{"formula": "a (11-24) grain boundary in Ru with C in hole 1", "xc": "PET-MAD (a learned potential)", "segregation energy per defect [eV]": -1.29, "grain-boundary free volume [Å]": 0.443}
{"formula": "C-substituted Cu Σ3(110) twist grain boundary (loose site)", "xc": "PET-MAD (a learned potential)", "segregation energy per defect [eV]": -0.278, "EGB [J m⁻²]": 0.604, "grain-boundary free volume [Å]": 0.462}
{"formula": "Σ5(310) Cu grain boundary with S at interstitial sites 1 and 2", "xc": "PET-MAD (a learned potential)", "segregation energy per defect [eV]": -1.08, "EGB [J m⁻²]": -0.771, "grain-boundary free volume [Å]": 1.89}
{"formula": "a Σ11(113) grain boundary in Cu with its roomy atom taken out", "xc": "PET-MAD (a learned potential)", "segregation energy per defect [eV]": -1.19, "grain-boundary free volume [Å]": 0.152}
{"formula": "a Σ3(111) grain boundary in Cu with O in hole 1", "xc": "PET-MAD (a learned potential)", "segregation energy per defect [eV]": -0.3, "EGB [J m⁻²]": -0.842, "grain-boundary free volume [Å]": 0.707}
{"formula": "(10-11) grain boundary in Ru with S substituted at the small-volume site", "xc": "r2SCAN", "segregation energy per defect [eV]": -1.32, "EGB [J m⁻²]": -1.04, "grain-boundary free volume [Å]": 0.892, "specific resistance γR [fΩ m²]": 0.8739}
{"formula": "Σ3 twist (110) grain boundary in Mo with S for its roomy atom and S for its tight atom, in a 2-fold cell", "xc": "PET-MAD (a learned potential)", "segregation energy per defect [eV]": -0.891, "EGB [J m⁻²]": -0.0242, "grain-boundary free volume [Å]": 0.642}